Computed values

an O vacancy near the interface of orthorhombic HfO2(100) on amorphous SiO2, 3.0 Å into the orthorhombic HfO2 from interface 2, at a site bonded to 4 Hf by HISS (remark: one site in one model; a metastable level in HSE06; the same calculation in HSE06 missed its lab check) → E(+1/0) − Ev, orthorhombic HfO2 4.70 eV, E(0/-1) − Ev, orthorhombic HfO2 6.11 eV, E(-1/-2) − Ev, orthorhombic HfO2 5.85 eV